B2NSb [P3m1], +2% biaxial strain in the (0001) plane | PBE | strain normal to the (0001) plane: -0.610 %
MgO$_4$Zn$_3$ [#156], (0001) biaxial strain, ε = +1.5% | PBE | strain normal to the (0001) plane: -1.486 %
Mo$_3$Te$_8$V [#187], (0001) biaxial strain, ε = +3% | rev-vdW-DF2 | strain normal to the (0001) plane: -1.935 %
SnEuN₂ [P3m1], (0001)-plane biaxial strain: -0.8% | PBE | strain normal to the (0001) plane: 1.011 %
Be2Zn3S3Se2 [R3m], -0.75% biaxial strain in the (0001) plane | PBEsol | strain normal to the (0001) plane: 0.397 %
4H-CSi, (0001) biaxial strain, ε = +4.5% | PBEsol | strain normal to the (0001) plane: -0.850 %
LuO$_6$ScY$_2$ [#156], (0001) biaxial strain, ε = +1.5% | PBE | strain normal to the (0001) plane: -1.648 %
P$_2$RuZn [#160], (0001) biaxial strain, ε = +2.4% | PBEsol | strain normal to the (0001) plane: -2.618 %